Task: estimate the PET-OMAD-S (machine-learned potential) result for AlB3N2As2 (Pmm2) (remark: doubtful: it includes the strain energy of another functional's geometry).
Answer: heat of formation 0.00 eV/atom

Task: estimate the MEAM (force field) result for FeCo4 (C2/m) ([100] axis strained uniaxially by +3%).
Answer: strain energy per atom 8.327 meV per atom and longitudinal stress in uniaxial tension (+) or compression (−) 7.433 GPa

Task: estimate the PET-OMAD-S (machine-learned potential) result for SnSi2C3 (P3m1) (ε_biax = -3% in the (0001) plane, all other strains zero).
Answer: strain energy per atom 31.69 meV per atom and average in-plane stress (tensile positive) -14.41 GPa

Q: What does PET-OMat-S (machine-learned potential) give for SnGe5N8 (Pm)?
A: The heat of formation is -0.01 eV/atom.

Q: What does WC give for Co (Im-3m) (remark: doubtful: it includes the strain energy of another functional's geometry)?
A: The energy relative to hcp is 111.4 meV per atom.

Task: estimate the revTPSS result for a sheet of LiSbSe2 (biaxially strained in plane by +2%).
Answer: conduction band minimum below the vacuum level 4.74 eV

Q: What does r²SCAN give for V10Pb3Si3 (P-62m)?
A: The density of states within about 0.4 eV of the Fermi energy is 0.755 states/eV per atom.

Q: What does r²SCAN give for PtNiGe2 (Pmn21) (+1% (001) biaxial strain)?
A: The length of lattice vector a is 3.655 Å, the lattice parameter b is 5.567 Å, the lattice constant c is 5.941 Å, the ρ_calc is 10.96 g/cc, the average distance from each atom to its closest neighbor is 2.429 Å and the minimum first-shell coordination distance d_min of Ge is 2.415 Å.